Calculated properties

## CdZn3O4 (R-3m)
LDA (VWN) results
remark: doubtful
hole mass (harmonic mean over directions): 0.759 m_e

## A-type yttrium oxide, uniaxial [11̄00] strain of -2.4%
TM results
hole mass (harmonic mean over directions): 0.906 m_e

## orthorhombic Zn₃Mg₂O₅ (Imm2), (001) in-plane biaxial strain of -4.5%
PBEsol results
remark: doubtful
hole mass (harmonic mean over directions): 0.784 m_e

## CdHg3Mg4S2Se6 (Cm), +2% uniaxial strain along [010], other dimensions held
PBEsol results
remark: doubtful: the gap is so narrow that the bands may be inverted
hole mass (harmonic mean over directions): 0.132 m_e

## monoclinic C₁₀F₈ (P2₁/c)
HSE06+D3(BJ) results
remark: doubtful
hole mass (harmonic mean over directions): 8.813 m_e

## In2HfBr2I4 (C2/m), +1.5% biaxial strain in the (100) plane
PBEsol results
remark: doubtful
hole mass (harmonic mean over directions): 0.651 m_e

## orthorhombic Si₃GeC₂ (Cmc2₁)
r2SCAN results
hole mass (harmonic mean over directions): 0.553 m_e

## C11H15CuCl2N2O2 (P1), at 1 GPa
rVV10 results
remark: doubtful: the cell isn't fully relaxed
hole mass (harmonic mean over directions): 3.283 m_e

## monoclinic Mg₃Sr₂BaO₆ (C2), [100], [010] shear strain component = +4.5%
r2SCAN results
hole mass (harmonic mean over directions): 2.918 m_e
energy relative to the unstrained cell: 4.218 meV/atom
shear stress: 1.895 GPa

## B-tantalum pentoxide
AK13 results
remark: doubtful
hole mass (harmonic mean over directions): 4.553 m_e

## C26H8F4N4S2 (P21/c), at 0.5 GPa
LDA results
remark: doubtful: the gap is so narrow that the bands may be inverted
hole mass (harmonic mean over directions): 4.114 m_e

## tetragonal NbCs₃O₈ (I4̄2m), keeping the Rb₃NbO₈ lattice
PBEsol results
remark: doubtful
hole mass (harmonic mean over directions): 3.103 m_e

## rhombohedral CBrN (R3m)
r²SCAN+rVV10 results
hole mass (harmonic mean over directions): 1.551 m_e

## monoclinic GaAl₃O₄ (C2)
MS2 results
hole mass (harmonic mean over directions): 1.093 m_e

## monoclinic HgCdS₂ (P2₁/m)
HLE16 results
hole mass (harmonic mean over directions): 0.620 m_e

## Sr2AuO2I (R-3m)
MGGAC results
remark: doubtful
hole mass (harmonic mean over directions): 6.536 m_e